Q: What does LAK on r²SCAN geometries give for an O atom (bonded to 2 Ga and 1 Zn; 3.44 Å from the defect) at interstitial H (charge +1; as a hydroxyl; nearest metals Zn at 2.3 Å, In at 2.7 Å, In at 2.7 Å, In at 2.8 Å and Zn at 3.0 Å) in melt-quenched amorphous InGaZnO4 (quench rate 3 K/ps) (remark: such values missed their lab check; a learned potential made the glass)?
A: The quadrupole coupling C_Q of ¹⁷O is 4.66 MHz.